Computed values

| formula | symmetry | system | theory | remark | result |
|---|---|---|---|---|---|
| tungsten aluminum boride | Cmcm, #63 | - | RPBE + Boltzmann transport | the same calculation in r2SCAN missed its lab check | a-axis electron mean free path at 295 K, ρλ/ρ_ph 10.7 nm; EMFP at 295 K, ∥ b (ρλ product / phonon-limited resistivity) 8.80 nm; EMFP at 295 K, ∥ c (ρλ product / phonon-limited resistivity) 10.6 nm; current-weighted electron mean free path along the a axis at 295 K 12.3 nm; current-weighted electron MFP along b at 295 K 9.71 nm; λ_e along c (current-weighted, T = 295 K) 12.2 nm |
| reaction Mo(CH2CHCH)Cp(CO)2* → MoCp(CO)2* + CH2CHCH* on Mo(110) | - | - | rev-vdW-DF2 | - | Mo–C distance in the transition state, breaking bond 3.54 Å; rigid-slab imaginary frequency at the first-order saddle point, given as a positive number 178 cm^-1; net Bader charge of the adsorbate at the transition state -2.89 e; zero-point energy correction to the forward activation energy -0.05 eV |
| monoclinic P21/c Hf0.5Zr0.5O2 with 3.12% cation-site Pb doping and 1.56% of O sites vacant for charge compensation | - | stress-free, one quasi-random Zr16Hf15PbO63 cell | HSE06 on r²SCAN+rVV10 geometries | not checked against measurements | calculated band gap (counting any defect levels) 4.09 eV |
| Cu | Fm-3m | adsorbed atomic Cl on the (111) surface, unreconstructed, with the A step (close-packed, with a square microfacet), on the vicinal (557) surface with terraces 12.4 Å wide, one Cl per 7.6 Å of step, with Cl in the terrace's middle, in an fcc hollow, bonded to 3 Cu of the terrace | PBEsol | - | perpendicular distance d_⊥ above the bulk-terminated terrace 1.80 Å; d_min(Cl-Cu) 2.33 Å |